Calculated properties

DFT-PBEsol run on Pt, (111) film, thickness ~9 Å, Co replacing the outermost Pt atoms finished: WF = 4.86 eV
DFT (LDA) run on IrRuSc2, (110) film, ~9 Å thick finished: WF = 4.41 eV
DFT-r2SCAN run on Sc3CuAl2, (101) film, about 12 Å thick ({310} on the underlying cubic axes), with Mg for the outermost Al finished: WF = 3.11 eV
DFT-HSE06 run on CoNiB in Fdd2, (010) surface, 4.6 Å film (remark: doubtful) finished: WF = 5.22 eV